First-principles data

MgTe₂(110) [Pa3̄] on La₂O₃(0001) [P3̄m1] / r²SCAN+rVV10 / ideal work of separation: 0.78 J/m2 / smallest cross-interface atomic separation: 1.94 Å / potential step due to the interface dipole: 0.76 eV
C(110) (diamond structure) with a CuZn(110) overlayer / r²SCAN+rVV10 with HSE06 band edges / Ec − EF at the interface: 4.04 eV
P63/mmc La(0001) on Pnnm RuSb2(110) / r²SCAN+rVV10 with HSE06 band edges (remark: this method failed a lab check: a barrier's change between two metals on one substrate) / Ec − EF at the interface: -0.06 eV / EF − Ev at the interface: 0.58 eV
ScAs/GaN(0001̄) / r²SCAN with HSE06 band edges (remark: this method failed its lab check) / Ec − EF at the interface: -0.30 eV / EF − Ev at the interface: 3.46 eV
Zr₂InN(0001) [P6₃/mmc] on Bi₂O₂Te(101) [I4/mmm] / r²SCAN+rVV10 (remark: this method failed a lab check: work of separation) / ideal work of separation: 3.86 J/m2
LiYF₄(101) (scheelite type) with a Ni(111) overlayer / r²SCAN+rVV10 (remark: this method failed a lab check: a work of adhesion's change between two substrates) / ideal work of separation: 0.54 J/m2 / min(W_sep, 2γ_metal): 0.54 J/m2 / contact angle (CA): 141 deg
Al₀.₇₅Ga₀.₂₅N/Al₀.₁₈₇₅Ga₀.₈₁₂₅N interface, pseudomorphic on GaN(0001) / HSE06 with spin–orbit coupling (remark: this method failed a lab check: barrier for holes) / hole barrier from the first layer into the second layer: -0.279 eV
a-Al₀.₈Ga₀.₂O₁.₅–Si interface / dielectric-dependent PBE0 (remark: a learned potential made the glass; this method failed its lab check) / computed forbidden gap width of the dielectric: 6.601 eV
KCl(001) (rock salt type) with a Co(0001) overlayer / r²SCAN+rVV10 with HSE06 band edges / Ec − EF at the interface: 2.82 eV
Bi(011̄2) [R3̄m]/Cu₃PSe₄(110) [Pmn2₁] interface / r²SCAN+rVV10 with HSE06 band edges (remark: this method failed a lab check: a barrier's change between two metals on one substrate) / Ec − EF at the interface: 0.32 eV / EF − Ev at the interface: 0.75 eV
I-42d MgGeP2(110) on F-43m SiGe(110) / r²SCAN+rVV10 (remark: not checked against measurements) / hole barrier from the film into the substrate: -1.12 eV / electron barrier from the substrate into the film: -0.12 eV
In in place of Si at the interface of Al(001) on Si(001), 1.69×10¹⁴ per cm² / HSE06 hybrid DFT (remark: another sort of site lies lower; the contact is strongly strained; a lone dopant may differ; an idealized interface; the same calculation in r2SCAN failed its lab check) / E(Si site, interior of Si) − E(main interface site): 1.19 eV / dopant energy on the Si lattice site in the third Si atomic layer from the interface, relative to the primary interface site: 0.82 eV / relative energy when substituting for Si in the first Si atomic layer (main interface site = 0): 0.00 eV / relative energy when substituting for Al in the first Al atomic layer (main interface site = 0): -0.34 eV